Simulation summary

According to DFT (r2SCAN), CsCl-type LuCd (Pm-3m) has an interband ε$_2$ at 3 eV of 10 and an interband ε$_2$ at 5 eV of 4.5.

According to DFT (r2SCAN), Ba$_8$Pt$_3$Si$_{43}$ (R32) has a DOS at the Fermi level of 0.23 per eV per atom.